Relaxed structures from a DFT study of N on O's site near the interface of amorphous Al2O3 on amorphous In3GaZn2O8

They can include metastable forms and reference structures, such as a clean host or a free molecule. Learned potentials proposed many of the starting structures, and made any amorphous part.

A periodic cell (Al52Ga10In30NO157Zn20, charge +3), relaxed in r2SCAN:
270
Lattice="11 0 0 0 11 0 0 0 26.1985" pbc="T T T"
O 0.336 10.06 0.216
O 7.539 9.479 0.26
In 8.229 3.536 0.44
O 5.512 7.144 0.59
In 2.558 3.757 0.655
Zn 6.964 0.254 0.841
Zn 3.596 0.353 0.803
O 9.219 5.21 0.998
Ga 5.723 5.271 1.062
In 3.456 7.453 1.115
In 9.399 9.109 1.091
O 5.988 3.21 1.173
O 1.313 7.729 1.163
O 3.849 5.221 1.437
In 0.098 6.019 1.427
Zn 0.055 2.441 1.623
O 9.191 2.251 1.727
O 3.274 9.671 1.738
O 3.295 2.054 1.927
Zn 1.341 9.716 1.966
O 1.031 4.01 2.269
O 5.849 0.121 2.445
O 9.457 7.502 2.42
O 0.866 0.808 2.555
O 8.854 10.538 2.57
Zn 8.463 5.751 2.713
In 5.333 2.131 2.807
O 6.531 5.654 2.757
O 3.954 7.269 3.177
Zn 4.122 5.196 3.43
Ga 10.331 0.12 3.495
Ga 2.335 1.548 3.475
Zn 8.881 2.75 3.548
O 0.581 6.531 3.638
O 0.245 9.461 3.638
In 4.298 9.47 3.563
O 7.173 1.982 3.944
O 9.45 4.53 4.014
Ga 10.209 7.757 4.127
In 7.271 10.712 4.144
O 4.704 3.533 4.228
O 6.162 8.938 4.22
O 3.535 0.373 4.279
In 0.649 4.457 4.327
Zn 2.326 7.139 4.295
O 10.068 1.52 4.618
In 6.416 6.904 4.562
O 2.657 5.307 4.844
O 1.768 2.589 4.893
O 8.55 7.145 5.024
O 2.972 8.726 5.232
Zn 1.206 9.512 5.358
In 6.327 2.883 5.629
O 8.835 10.181 5.585
O 6.854 5 5.676
O 10.861 8.131 5.92
Zn 4.301 0.509 6.039
O 6.333 0.505 5.976
In 8.96 5.038 6.048
In 3.164 3.868 6.154
O 0.102 4.836 6.337
O 5.216 6.978 6.31
In 9.168 1.062 6.463
Zn 1.18 1.591 6.513
O 4.524 2.373 6.627
O 8.165 2.97 6.748
In 8.875 8.429 6.831
O 1.288 10.664 6.855
Zn 0.402 6.582 7.046
In 3.901 8.277 7.122
Zn 5.876 5.481 7.3
O 10.649 1.84 7.619
O 4.305 10.327 7.643
O 2.125 2.853 7.743
O 9.376 6.469 7.666
O 1.805 7.777 7.881
O 7.2 8.793 8.034
In 6.437 10.785 7.976
O 4.195 4.721 8.078
Ga 0.964 9.495 8.2
O 8.348 0.584 8.377
In 4.001 2.579 8.697
In 7.774 2.78 8.826
O 10.214 9.226 8.829
O 5.927 1.714 8.908
O 6.865 4.823 8.91
In 0.395 3.033 9.084
Zn 8.657 5.629 9.239
O 4.39 8.055 9.281
O 9.464 3.872 9.736
Zn 2.33 7.474 9.777
O 1.839 9.711 9.837
In 3.959 10.147 9.835
In 6.598 8.213 9.933
In 4.904 5.216 10.011
In 9.345 0.097 10.105
O 3.272 1.158 10.126
Ga 10.202 8.081 10.341
O 6.053 10.256 10.273
O 1.845 3.699 10.427
O 8.551 7.229 10.428
O 10.888 1.4 10.496
O 0.576 6.928 10.633
Zn 1.507 0.449 10.68
O 4.702 3.287 10.744
O 7.947 1.669 10.832
Zn 5.966 1.599 10.899
O 3.24 6.263 11.025
O 6.078 6.496 11.149
Ga 3.098 2.734 11.548
O 9.897 9.554 11.525
In 9.156 2.994 11.791
In 1.447 5.295 11.789
O 3.753 9.563 11.986
Zn 7.913 6.451 12.147
In 4.5 7.493 12.198
O 2.105 1.286 12.42
O 10.945 3.727 12.497
O 6.248 8.573 12.644
O 5.298 1.263 12.702
O 8.133 4.622 12.719
Zn 5.599 10.379 12.692
O 2.836 4.035 12.879
O 9.886 1.399 13.257
Ga 0.624 1.992 13.262
Ga 9.883 9.064 13.297
O 8.71 7.641 13.538
In 2.476 9.47 13.551
O 0.607 5.851 13.749
O 3.415 7.435 13.923
O 0.618 8.592 13.863
Ga 5.864 2.093 14.213
O 5.702 3.952 14.199
Al 10.836 4.366 14.166
Zn 3.926 4.634 14.209
Al 7.537 4.248 14.341
N 1.413 0.437 14.425
O 7.661 2.459 14.551
In 7.047 8.459 14.56
O 6.395 10.447 14.644
O 0.866 3.088 14.767
Al 0.705 7.133 14.88
O 9.499 9.994 14.882
In 9.114 1.104 15.195
O 9.436 4.519 15.227
O 7.269 5.714 15.41
O 1.751 0.776 15.632
O 3.06 9.299 15.578
Al 3.638 7.539 15.763
O 5.222 1.552 15.948
O 4.037 5.667 15.907
O 10.237 7.267 15.899
O 5.566 7.629 15.938
Al 8.916 6.068 16.088
O 1.919 6.786 16.071
Al 6.178 0.056 16.26
Al 9.743 8.95 16.298
O 2.943 3.369 16.398
Al 5.751 5.803 16.425
Al 1.163 2.679 16.487
Al 1.964 10.178 16.512
O 8.083 8.342 16.596
O 10.392 2.051 16.659
Al 2.376 5.127 16.68
O 7.848 0.371 16.797
Al 4.528 2.819 17.031
O 0.326 9.692 16.997
O 0.631 4.356 17.072
Al 9.76 3.616 17.316
O 5.722 4.132 17.256
O 5.532 9.819 17.338
Al 6.53 8.247 17.485
O 8.863 5.191 17.643
O 8.074 2.874 17.831
O 3.706 7.867 17.801
O 6.553 6.401 17.984
O 2.795 10.579 18.008
Al 7.244 4.413 18.159
Al 7.912 1.211 18.348
O 1.419 2.269 18.372
O 2.504 5.361 18.423
Al 4.154 9.462 18.354
O 4.186 2.006 18.557
Al 0.605 9.6 18.784
Al 2.66 7.022 18.947
Al 2.61 1.118 19.012
Al 1.018 4.47 19.023
O 10.324 3.49 19.126
O 6.469 0.603 19.179
O 1.277 8.069 19.177
O 6.775 8.554 19.241
O 9.355 0.857 19.34
O 10.005 9.109 19.336
Al 10.908 1.798 19.425
O 10.976 5.825 19.443
O 0.874 0.148 19.563
Al 7.144 6.82 19.715
O 7.47 4.719 19.89
Al 9.379 5.049 19.935
Al 10.547 7.455 19.985
Al 5.12 1.542 20.062
O 8.844 6.819 20.072
O 4.474 9.41 20.124
Al 6.336 9.985 20.337
Al 9.39 10.398 20.356
O 3.396 6.81 20.524
O 3.343 0.911 20.587
O 1.823 4.263 20.775
O 5.88 6.377 20.872
O 5.936 2.822 21.018
O 0.515 1.912 21.137
O 7.905 10.242 21.139
Al 4.787 7.731 21.343
O 5.555 0.35 21.42
Al 6.106 4.626 21.352
Al 0.944 0.21 21.558
O 9.806 4.64 21.602
Al 2.904 5.474 21.567
O 2.03 9.816 21.562
Al 3.771 10.424 21.599
O 0.067 7.474 21.663
O 10.379 10.454 21.775
O 6.12 8.782 21.94
Al 1.351 3.11 22.058
O 4.32 4.572 22.158
Al 6.508 1.653 22.387
Al 1.649 8.173 22.409
Al 0.052 5.768 22.526
O 3.594 8.329 22.586
O 8.17 2.284 22.721
O 1.843 6.295 22.717
Al 7.465 9.575 22.721
O 7.154 4.861 22.837
O 2.74 2.476 23.007
Al 8.796 4.115 22.983
O 0.591 4.055 23.294
O 1.021 0.508 23.413
O 3.948 10.94 23.356
Al 4.124 3.445 23.526
O 8.908 8.889 23.49
Al 10.361 9.977 23.467
O 6.947 0.08 23.593
O 5.561 2.419 23.709
O 9.751 5.877 23.756
Al 2.643 0.94 23.916
O 0.705 8.84 23.87
O 4.961 6.44 23.98
Al 6.499 5.762 24.241
Al 4.104 7.903 24.224
Al 8.594 1.583 24.319
Al 9.184 7.361 24.445
Al 5.366 10.806 24.423
O 9.825 0.326 24.582
O 9.332 3.369 24.612
O 5.348 9.087 24.827
O 7.492 7.11 24.863
Al 0.067 3.847 24.959
O 3.975 3.404 25.307
O 2.764 8.015 25.336
Al 0.52 0.602 25.386
O 2.328 0.623 25.577
Al 5.667 2.612 25.608
O 6.536 4.597 25.571
Al 0.98 8.406 25.637
O 7.452 1.798 25.672
O 10.225 7.768 25.796
O 5.167 0.79 25.876
O 0.439 2.333 25.858
O 1.004 4.961 25.95
Al 6.51 8.217 25.859

A periodic cell (Al52Ga10In30NO157Zn20, charge +2, net moment 1 μB), relaxed in r2SCAN:
270
Lattice="11 0 0 0 11 0 0 0 26.1985" pbc="T T T"
O 0.34 10.064 0.207
O 7.54 9.48 0.251
In 8.232 3.539 0.428
In 2.558 3.753 0.65
O 5.517 7.151 0.595
Zn 3.606 0.349 0.799
Zn 6.974 0.256 0.841
O 9.219 5.212 0.996
Ga 5.723 5.273 1.058
In 3.456 7.456 1.107
In 9.398 9.108 1.087
O 5.99 3.208 1.166
O 1.311 7.729 1.154
O 3.848 5.222 1.428
In 0.098 6.018 1.428
Zn 0.053 2.433 1.62
O 9.186 2.252 1.718
O 3.273 9.671 1.736
O 3.295 2.051 1.92
Zn 1.339 9.72 1.962
O 1.028 4.004 2.264
O 5.851 0.125 2.436
O 9.451 7.502 2.417
O 0.864 0.802 2.552
O 8.849 10.539 2.56
Zn 8.46 5.749 2.714
In 5.334 2.133 2.803
O 6.528 5.653 2.754
O 3.938 7.268 3.17
Zn 4.118 5.198 3.426
Ga 10.325 0.111 3.495
Ga 2.336 1.546 3.47
Zn 8.873 2.747 3.541
O 0.573 6.526 3.628
O 0.242 9.456 3.633
In 4.284 9.46 3.571
O 7.168 1.98 3.946
O 9.443 4.526 4.012
Ga 10.199 7.751 4.127
In 7.262 10.708 4.146
O 4.706 3.536 4.216
O 6.155 8.931 4.205
O 3.537 0.372 4.275
In 0.645 4.45 4.323
Zn 2.315 7.135 4.299
O 10.055 1.516 4.605
In 6.413 6.9 4.572
O 2.653 5.302 4.835
O 1.767 2.589 4.88
O 8.543 7.143 5.021
O 2.958 8.724 5.233
Zn 1.191 9.506 5.367
In 6.319 2.888 5.63
O 8.837 10.173 5.572
O 6.847 5.006 5.68
O 10.851 8.122 5.912
Zn 4.303 0.508 6.041
O 6.334 0.497 5.98
In 8.956 5.026 6.054
In 3.154 3.88 6.167
O 0.1 4.846 6.324
O 5.192 6.97 6.304
In 9.153 1.059 6.457
Zn 1.176 1.59 6.502
O 4.52 2.377 6.617
O 8.147 2.971 6.747
In 8.87 8.427 6.841
O 1.245 10.664 6.86
Zn 0.392 6.582 7.058
In 3.89 8.274 7.134
Zn 5.868 5.486 7.314
O 10.628 1.908 7.553
O 4.294 10.323 7.633
O 2.121 2.848 7.723
O 9.366 6.458 7.664
O 1.794 7.777 7.878
O 7.184 8.778 8.03
In 6.425 10.779 7.993
O 4.183 4.723 8.078
Ga 0.947 9.492 8.211
O 8.345 0.574 8.367
In 3.992 2.568 8.694
In 7.777 2.78 8.837
O 10.191 9.202 8.812
O 5.932 1.72 8.91
O 6.847 4.824 8.918
In 0.386 3.029 9.068
Zn 8.646 5.617 9.244
O 4.374 8.062 9.282
O 9.459 3.869 9.725
Zn 2.3 7.495 9.797
O 1.818 9.687 9.847
In 3.941 10.155 9.85
In 6.573 8.197 9.941
In 4.864 5.207 10.032
In 9.301 0.075 10.115
O 3.243 1.137 10.059
Ga 10.175 8.065 10.335
O 6.049 10.244 10.251
O 10.843 1.388 10.427
O 1.841 3.722 10.384
O 8.521 7.216 10.424
O 0.542 6.907 10.61
Zn 1.469 0.446 10.685
O 4.662 3.269 10.74
O 7.947 1.667 10.846
Zn 5.96 1.639 10.911
O 3.215 6.283 11.034
O 6.045 6.486 11.166
Ga 3.033 2.718 11.534
O 9.873 9.537 11.516
In 9.233 2.938 11.799
In 1.427 5.282 11.785
O 3.739 9.585 12.01
Zn 7.903 6.407 12.143
In 4.474 7.504 12.225
O 2.084 1.289 12.371
O 10.978 3.724 12.496
O 6.242 8.574 12.642
O 5.326 1.255 12.705
O 8.138 4.579 12.698
Zn 5.595 10.376 12.699
O 2.853 4.048 12.857
O 9.951 1.377 13.284
Ga 9.893 9.043 13.293
Ga 0.722 1.862 13.43
O 8.711 7.617 13.514
In 2.502 9.548 13.625
O 0.622 5.859 13.751
O 0.64 8.613 13.846
O 3.394 7.5 13.946
Al 10.861 4.356 14.147
Ga 5.895 2.071 14.222
O 5.72 3.927 14.211
Zn 3.927 4.569 14.229
Al 7.563 4.226 14.332
O 7.693 2.436 14.552
In 7.074 8.471 14.553
N 1.361 0.398 14.743
O 6.376 10.44 14.658
O 0.903 3.116 14.79
Al 0.732 7.15 14.869
O 9.438 9.957 14.865
In 9.15 1.084 15.209
O 9.451 4.516 15.206
O 7.279 5.699 15.4
O 3.086 9.32 15.653
Al 3.645 7.557 15.778
O 1.864 0.972 15.922
O 4.048 5.682 15.881
O 10.243 7.27 15.873
O 5.583 7.634 15.933
O 5.245 1.555 15.956
Al 8.931 6.062 16.063
O 1.923 6.798 16.086
Al 6.179 0.051 16.273
Al 9.742 8.945 16.299
O 2.971 3.412 16.414
Al 5.758 5.802 16.409
Al 1.895 10.271 16.427
Al 1.198 2.671 16.505
O 8.084 8.333 16.605
O 10.402 2.058 16.679
Al 2.387 5.141 16.68
O 7.856 0.361 16.803
Al 4.534 2.817 17.028
O 0.295 9.694 16.986
O 0.639 4.354 17.083
Al 9.775 3.624 17.312
O 5.722 4.136 17.262
O 5.515 9.826 17.356
Al 6.521 8.244 17.481
O 8.878 5.198 17.628
O 8.074 2.884 17.823
O 3.75 7.825 17.813
O 6.563 6.394 17.978
Al 7.254 4.428 18.147
O 2.681 10.5 18.056
Al 7.921 1.222 18.342
Al 4.107 9.451 18.328
O 2.527 5.344 18.428
O 4.174 1.96 18.532
O 1.431 2.349 18.462
Al 0.684 9.622 18.754
Al 2.675 7.003 18.943
Al 2.583 1.104 19.014
Al 1.046 4.432 19.015
O 10.3 3.502 19.137
O 6.477 0.612 19.173
O 1.306 8.065 19.175
O 6.786 8.55 19.235
O 10.066 9.12 19.329
O 9.349 0.872 19.351
Al 10.894 1.822 19.453
O 0.016 5.813 19.452
O 0.853 0.18 19.582
Al 7.167 6.819 19.702
O 7.482 4.731 19.885
Al 9.406 5.055 19.922
Al 5.114 1.537 20.044
O 8.874 6.825 20.042
Al 10.588 7.461 19.957
O 4.473 9.41 20.109
Al 6.343 9.991 20.307
Al 9.415 10.391 20.336
O 3.407 6.805 20.527
O 3.339 0.912 20.587
O 1.839 4.263 20.793
O 5.897 6.388 20.867
O 5.928 2.828 21.002
O 7.918 10.23 21.11
O 0.489 1.926 21.173
Al 6.116 4.636 21.336
Al 4.793 7.746 21.314
O 5.561 0.353 21.408
Al 0.936 0.221 21.559
O 9.81 4.652 21.602
Al 2.912 5.479 21.573
O 2.026 9.825 21.561
Al 3.773 10.422 21.587
O 0.076 7.478 21.653
O 10.373 10.462 21.781
O 6.118 8.792 21.936
Al 1.357 3.117 22.067
O 4.332 4.581 22.164
Al 6.507 1.661 22.366
Al 1.65 8.178 22.398
Al 0.056 5.777 22.517
O 3.6 8.336 22.573
O 8.168 2.291 22.709
O 1.85 6.304 22.721
Al 7.474 9.581 22.694
O 7.156 4.865 22.832
O 2.745 2.477 23.012
Al 8.799 4.119 22.974
O 0.599 4.066 23.299
O 3.956 10.94 23.348
O 1.027 0.505 23.423
Al 4.131 3.447 23.521
O 8.905 8.889 23.483
Al 10.358 9.975 23.464
O 6.961 0.084 23.58
O 5.566 2.417 23.702
O 9.758 5.884 23.754
Al 2.653 0.938 23.913
O 0.703 8.839 23.865
O 4.957 6.441 24
Al 6.498 5.764 24.236
Al 4.104 7.91 24.211
Al 8.587 1.577 24.303
Al 9.183 7.364 24.439
Al 5.378 10.808 24.409
O 9.824 0.327 24.577
O 9.333 3.37 24.603
O 5.35 9.09 24.821
O 7.492 7.109 24.859
Al 0.065 3.853 24.956
O 3.982 3.404 25.303
O 2.767 8.026 25.329
Al 0.526 0.606 25.372
O 2.336 0.631 25.577
Al 5.67 2.608 25.603
O 6.54 4.6 25.567
Al 0.98 8.409 25.63
O 7.454 1.799 25.663
O 10.223 7.775 25.791
O 5.172 0.788 25.865
O 0.439 2.335 25.853
Al 6.509 8.218 25.852
O 1.004 4.963 25.951

A periodic cell (Al52Ga10In30NO157Zn20, charge +3), relaxed in r2SCAN:
270
Lattice="11 0 0 0 11 0 0 0 26.1985" pbc="T T T"
O 0.351 10.069 0.212
O 7.542 9.475 0.262
In 8.248 3.53 0.415
In 2.562 3.752 0.634
O 5.533 7.146 0.602
Zn 6.959 0.248 0.826
Zn 3.613 0.349 0.798
O 9.229 5.206 0.988
Ga 5.731 5.266 1.046
In 3.474 7.454 1.095
In 9.409 9.124 1.075
O 6.003 3.21 1.168
O 1.333 7.733 1.16
O 3.856 5.219 1.423
In 0.102 6.033 1.407
Zn 0.066 2.448 1.603
O 9.203 2.248 1.715
O 3.286 9.67 1.733
O 3.308 2.055 1.927
Zn 1.353 9.723 1.952
O 1.046 4.005 2.268
O 5.85 0.118 2.445
O 9.456 7.511 2.405
O 0.874 0.814 2.545
O 8.858 10.541 2.567
Zn 8.463 5.76 2.688
In 5.339 2.134 2.79
O 6.533 5.642 2.754
O 3.971 7.268 3.168
Zn 4.119 5.192 3.406
Ga 10.34 0.132 3.473
Ga 2.34 1.551 3.465
Zn 8.888 2.752 3.527
O 0.578 6.535 3.625
O 0.248 9.467 3.624
In 4.304 9.47 3.552
O 7.181 1.98 3.929
O 9.45 4.533 3.994
Ga 10.209 7.766 4.105
In 7.274 10.713 4.128
O 4.703 3.532 4.222
O 6.159 8.946 4.238
O 3.525 0.364 4.278
In 0.647 4.459 4.31
Zn 2.326 7.14 4.26
In 6.398 6.903 4.537
O 10.077 1.524 4.61
O 2.655 5.311 4.825
O 1.771 2.584 4.893
O 8.54 7.145 4.998
O 2.965 8.718 5.22
Zn 1.205 9.514 5.34
In 6.338 2.886 5.603
O 8.831 10.185 5.577
O 6.853 4.997 5.671
O 10.852 8.137 5.904
Zn 4.311 0.495 6.021
O 6.34 0.515 5.975
In 8.961 5.056 6.014
In 3.17 3.86 6.113
O 0.095 4.838 6.322
O 5.214 6.974 6.298
In 9.178 1.06 6.446
Zn 1.189 1.584 6.511
O 4.535 2.368 6.605
O 8.184 2.974 6.723
In 8.857 8.428 6.793
O 1.295 10.656 6.846
Zn 0.398 6.585 7.027
In 3.874 8.255 7.103
Zn 5.875 5.481 7.286
O 10.661 1.789 7.642
O 9.364 6.486 7.634
O 4.31 10.311 7.63
O 2.13 2.883 7.733
O 1.78 7.774 7.886
O 7.189 8.79 8.01
In 6.43 10.782 7.97
O 4.201 4.722 8.072
Ga 0.941 9.492 8.189
O 8.332 0.595 8.36
In 4.037 2.582 8.648
In 7.785 2.788 8.779
O 10.193 9.234 8.841
O 5.949 1.719 8.937
O 6.862 4.831 8.918
In 0.426 3.019 9.065
Zn 8.634 5.681 9.202
O 4.343 8.005 9.249
O 9.496 3.931 9.661
Zn 2.309 7.487 9.803
O 1.798 9.72 9.83
In 3.907 10.148 9.796
In 6.564 8.169 9.88
In 9.372 0.089 10.049
O 3.228 1.178 10.015
In 4.879 5.265 9.995
O 6.016 10.188 10.257
O 8.527 7.226 10.438
Ga 10.183 8.088 10.364
O 10.852 1.425 10.524
O 1.767 3.709 10.514
O 0.559 6.92 10.637
Zn 1.458 0.426 10.749
O 4.694 3.329 10.735
O 8.003 1.717 10.838
Zn 6.022 1.754 10.928
O 3.23 6.24 11.078
O 6.037 6.53 11.175
Ga 3.121 2.635 11.434
O 9.849 9.567 11.538
In 9.167 3.167 11.634
In 1.481 5.317 11.839
O 3.699 9.539 11.924
Zn 7.846 6.472 12.188
In 4.462 7.505 12.277
O 2.251 1.213 12.389
Zn 5.582 10.35 12.384
O 5.42 1.194 12.655
O 10.843 3.427 12.717
O 6.19 8.604 12.735
O 8.161 4.634 12.753
O 2.75 3.768 12.984
Ga 9.873 8.989 13.303
Ga 1.276 2.338 13.398
O 8.634 7.636 13.54
In 2.483 9.622 13.596
O 0.5 5.8 13.668
O 0.614 8.558 13.772
O 3.301 7.542 13.922
O 0.164 0.791 14.149
O 5.817 3.615 14.245
Ga 6.128 1.721 14.27
Al 10.754 4.337 14.252
O 7.979 2.271 14.363
Al 7.583 4.117 14.375
Zn 3.985 4.164 14.402
In 7.059 8.623 14.6
N 1.096 0.054 14.719
Al 0.723 7.112 14.805
O 6.473 10.652 14.756
O 0.944 3.257 14.927
O 9.349 9.891 14.888
O 9.387 4.475 15.317
In 9.253 0.984 15.43
O 7.222 5.609 15.409
O 2.953 9.313 15.659
O 4.051 5.658 15.807
O 10.238 7.223 15.824
Al 3.589 7.56 15.753
O 1.964 1.022 15.922
O 5.57 7.649 15.915
O 1.896 6.725 16.023
O 5.386 1.566 16.078
Al 8.829 6.123 16.116
Al 9.746 8.878 16.326
O 3.044 3.403 16.396
Al 5.723 5.798 16.417
Al 1.779 10.344 16.415
Al 6.234 0.064 16.456
Al 1.248 2.604 16.583
O 8.091 8.191 16.614
Al 2.389 5.114 16.674
O 10.439 2.062 16.773
O 7.94 0.277 16.957
O 0.215 9.682 17.048
Al 4.574 2.79 17.089
O 0.662 4.331 17.14
Al 9.801 3.666 17.334
O 5.701 4.147 17.313
O 5.496 9.781 17.38
Al 6.493 8.2 17.503
O 8.869 5.225 17.671
O 8.074 2.884 17.802
O 3.721 7.797 17.785
O 6.539 6.388 17.987
O 2.61 10.462 18.084
Al 7.25 4.429 18.162
Al 4.051 9.427 18.318
Al 7.936 1.255 18.436
O 2.55 5.33 18.421
O 1.451 2.367 18.524
O 4.15 1.93 18.565
Al 0.702 9.621 18.791
Al 2.562 1.073 19.047
Al 1.066 4.429 19.04
Al 2.673 6.983 18.951
O 6.452 0.616 19.162
O 10.29 3.511 19.164
O 1.312 8.052 19.196
O 6.799 8.538 19.241
O 9.344 0.909 19.44
O 10.083 9.12 19.388
Al 10.894 1.843 19.499
O 0.035 5.811 19.481
O 0.833 0.193 19.616
Al 7.177 6.812 19.721
O 7.482 4.72 19.9
Al 9.416 5.054 19.941
Al 10.596 7.458 19.986
Al 5.087 1.517 20.074
O 8.881 6.818 20.061
O 4.465 9.389 20.099
Al 6.336 9.973 20.311
Al 9.425 10.396 20.373
O 3.418 6.794 20.528
O 3.326 0.88 20.619
O 1.859 4.264 20.808
O 5.903 6.379 20.876
O 5.924 2.812 21.01
O 7.912 10.224 21.113
O 0.491 1.936 21.212
Al 6.121 4.624 21.339
Al 4.799 7.737 21.306
O 5.563 0.333 21.415
Al 0.931 0.228 21.593
O 9.814 4.651 21.623
Al 2.925 5.48 21.589
O 2 9.813 21.573
Al 3.757 10.376 21.61
O 0.067 7.47 21.685
O 10.363 10.479 21.826
O 6.122 8.781 21.933
Al 1.38 3.121 22.082
O 4.347 4.579 22.176
Al 6.511 1.645 22.366
Al 1.639 8.175 22.409
Al 0.067 5.77 22.536
O 3.612 8.359 22.561
O 8.172 2.276 22.708
O 1.867 6.315 22.732
Al 7.476 9.569 22.695
O 7.162 4.853 22.836
O 2.764 2.475 23.022
Al 8.796 4.091 22.972
O 0.626 4.076 23.308
O 3.959 10.93 23.362
O 1.04 0.513 23.451
Al 4.148 3.441 23.525
O 8.9 8.874 23.5
Al 10.348 9.96 23.491
O 6.975 0.077 23.587
O 5.575 2.401 23.708
O 9.789 5.866 23.794
Al 2.669 0.942 23.927
O 0.705 8.84 23.88
O 4.968 6.451 23.999
Al 6.505 5.76 24.231
Al 4.114 7.921 24.201
Al 8.584 1.555 24.301
Al 5.387 10.806 24.411
Al 9.196 7.349 24.454
O 9.827 0.318 24.599
O 9.338 3.355 24.6
O 5.365 9.089 24.822
O 7.505 7.093 24.872
Al 0.063 3.872 24.952
O 3.997 3.402 25.308
O 2.781 8.034 25.327
Al 0.536 0.616 25.367
O 2.346 0.647 25.593
Al 5.683 2.607 25.602
O 6.544 4.591 25.563
Al 0.995 8.413 25.634
O 7.46 1.793 25.668
O 0.454 2.352 25.849
O 10.237 7.771 25.806
Al 6.521 8.21 25.849
O 5.185 0.782 25.875
O 1.012 4.973 25.954
